Simulation summary

According to DFT-LDA, lead on the aluminum site (Pb_{Al}) in PdAl2 (Fm-3m) (12.5% Pb doping) (remark: doubtful) has a D(E) averaged from about 0.4 eV below to about 0.4 eV above EF of 0.382 states/eV per atom. According to HSE, platinum on the iridium site (Pt_{Ir}) in Ca2La2Ir (P2/m) (sublattice concentration 1/6) has a D(E) averaged from about 0.4 eV below to about 0.4 eV above EF of 0.766 states/eV per atom. According to HSE, As substituting for Si in Mg3Y3PtSi2 (P31m) (1 in 12) has a D(E) averaged from about 0.4 eV below to about 0.4 eV above EF of 0.241 states/eV per atom. At the PBEsol+SOC level, Sn substituting for Bi in NiPtBi2O8 (P2/m) (1 in 4) shows a D(E) averaged from about 0.4 eV below to about 0.4 eV above EF of 0.358 states/eV per atom, a net magnetic moment of the simulation cell (spin only) of 2.98 μ_B, a maximum atom-resolved spin moment of 1.032 μ_B and a maximum absolute local orbital moment of 0.162 μ_B. According to MS0, MnFe8Pt3 (P2/m) (remark: not the ground state) has a D(E) averaged from about 0.4 eV below to about 0.4 eV above EF of 0.728 states/eV per atom, a DOS spin polarization near EF of -39.49 % and a maximum atom-resolved spin moment of 3.557 μ_B. According to WC, rock-salt HfN (Fm-3m) has a D(E) averaged from about 0.4 eV below to about 0.4 eV above EF of 0.303 states/eV per atom. At the GGA-PBEsol level, silver on the palladium site (Ag_{Pd}) in CaMg8Pd4 (C2/m) (sublattice concentration 1/8) shows a D(E) averaged from about 0.4 eV below to about 0.4 eV above EF of 0.433 states/eV per atom. At the DFT-LDA level, antimony on the manganese site (Sb_{Mn}) in CsMnAs (P4/nmm) (sublattice concentration 1/8) (remark: doubtful: the cell's symmetry or starting geometry may have kept it from a lower structure) shows a D(E) averaged from about 0.4 eV below to about 0.4 eV above EF of 0.524 states/eV per atom, a DOS spin polarization near EF of -20.66 % and a net magnetic moment of the simulation cell (spin only) of 5.355 μ_B. According to r²SCAN, tungsten on the zirconium site (W_{Zr}) in ZrAuIn (P63mc) (sublattice concentration 1/12) has a D(E) averaged from about 0.4 eV below to about 0.4 eV above EF of 0.365 states/eV per atom. At the MS0 level, Al substituting for Si in LaW2Si2C (P4/mmm) (1 in 8) shows a D(E) averaged from about 0.4 eV below to about 0.4 eV above EF of 0.433 states/eV per atom. At the r²SCAN+D3(BJ)-ATM level, sulfur on the nitrogen site (S_{N}) in Ti4ZnInN2 (P-6m2) (sublattice concentration 1/8) shows a D(E) averaged from about 0.4 eV below to about 0.4 eV above EF of 0.461 states/eV per atom. At the HSE level, Nb5PdSe8 (P1) (two solute atoms near each other) shows a D(E) averaged from about 0.4 eV below to about 0.4 eV above EF of 0.335 states/eV per atom. According to r²SCAN, a neutral bismuth-on-silver antisite (Bi_{Ag}) (site 2 of 3) in Ca4Ag3Bi8 (P-4m2) (30 atoms per supercell) has a D(E) averaged from about 0.4 eV below to about 0.4 eV above EF of 0.536 states/eV per atom. According to GAM, ytterbium on the calcium site (Yb_{Ca}) (site 1 of 2) in Ca2InGaN2 (P4mm) (sublattice concentration 1/8) has a D(E) averaged from about 0.4 eV below to about 0.4 eV above EF of 0.130 states/eV per atom. According to r²SCAN, neutral Cm on the cadmium site (Cm_{Cd}) in Cm3CdO4 (R-3m) (32 atoms per supercell) (remark: doubtful) has a D(E) averaged from about 0.4 eV below to about 0.4 eV above EF of 0.290 states/eV per atom and a DOS spin polarization near EF of -0.60 %. According to GGA-PBEsol, Sr3CaHf4Sb8 (R-3m) has a D(E) averaged from about 0.4 eV below to about 0.4 eV above EF of 0.259 states/eV per atom and an energy of mixing ΔE_mix (reference states: CaHfSb2 and SrHfSb2, both in space group R-3m) of 4.028 meV per atom. According to HISS, hafnium on the calcium site (Hf_{Ca}) in Ca2In8Sn (Cmmm) (sublattice concentration 1/6) has a D(E) averaged from about 0.4 eV below to about 0.4 eV above EF of 0.409 states/eV per atom. At the HSEsol level, rock-salt InP (Fm-3m) (remark: doubtful) shows a D(E) averaged from about 0.4 eV below to about 0.4 eV above EF of 0.336 states/eV per atom. At the HSE level, a neutral hydrogen interstitial defect (H_{i}) in W2Rh3Co3 (P-6m2) (24 atoms per supercell) shows a D(E) averaged from about 0.4 eV below to about 0.4 eV above EF of 0.317 states/eV per atom, a DOS spin polarization near EF of 9.81 %, a net magnetic moment of the simulation cell (spin only) of 13.25 μ_B and a maximum atom-resolved spin moment of 1.847 μ_B. At the GGA-PBEsol level, lead on the indium site (Pb_{In}) in CaLaZnIn (F-43m) (sublattice concentration 1/8) shows a D(E) averaged from about 0.4 eV below to about 0.4 eV above EF of 0.627 states/eV per atom. At the GGA-PBEsol level, a neutral titanium-on-indium antisite (Ti_{In}) in Hf2TiInC (P4/mmm) (30 atoms per supercell) shows a D(E) averaged from about 0.4 eV below to about 0.4 eV above EF of 0.673 states/eV per atom. According to HSE, YPt2Cu2 (I4/mmm) has a D(E) averaged from about 0.4 eV below to about 0.4 eV above EF of 0.234 states/eV per atom. At the HISS level, TiNiP (Pnma) shows a D(E) averaged from about 0.4 eV below to about 0.4 eV above EF of 0.397 states/eV per atom. According to rev-vdW-DF2, vanadium on the titanium site in L12 TiPd3 (sublattice concentration 1/8) (remark: doubtful) has a D(E) averaged from about 0.4 eV below to about 0.4 eV above EF of 0.579 states/eV per atom and a net magnetic moment of the simulation cell (spin only) of 1.904 μ_B. According to HSE, a neutral calcium vacancy defect (Vac_{Ca}) in Ca2Au4Ga3Sn (P-4m2) (30 atoms per supercell) has a D(E) averaged from about 0.4 eV below to about 0.4 eV above EF of 0.330 states/eV per atom. At the GGA-PBEsol level, Sr3CoZnO6 (R-3c) shows a D(E) averaged from about 0.4 eV below to about 0.4 eV above EF of 0.348 states/eV per atom, a DOS spin polarization near EF of -78.98 % and a maximum atom-resolved spin moment of 0.725 μ_B. At the MS0 level, a neutral arsenic vacancy defect (Vac_{As}) (3-fold site) in As3Se2 (R-3m) (35 atoms per supercell) shows a D(E) averaged from about 0.4 eV below to about 0.4 eV above EF of 0.347 states/eV per atom. At the HISS level, Al substituting for As in Zr3CAs (Cmcm) (1 in 6) shows a D(E) averaged from about 0.4 eV below to about 0.4 eV above EF of 0.369 states/eV per atom. According to HSE, gold on the rhodium site (Au_{Rh}) (site 1 of 3) in Sr2Rh4AgSb3 (P-4m2) (sublattice concentration 1/16) has a D(E) averaged from about 0.4 eV below to about 0.4 eV above EF of 0.530 states/eV per atom. At the r²SCAN+SOC level, In2Al4N3P3 (P1) shows a D(E) averaged from about 0.4 eV below to about 0.4 eV above EF of 0.084 states/eV per atom. At the rev-vdW-DF2 level, ScHfPd4Ga2 (P-6m2) shows a D(E) averaged from about 0.4 eV below to about 0.4 eV above EF of 0.544 states/eV per atom. According to HSEsol+SOC, a neutral molybdenum vacancy defect (Vac_{Mo}) (site 1 of 2) in TaWMo2N4 (C2) (24 atoms per supercell) has a D(E) averaged from about 0.4 eV below to about 0.4 eV above EF of 0.249 states/eV per atom.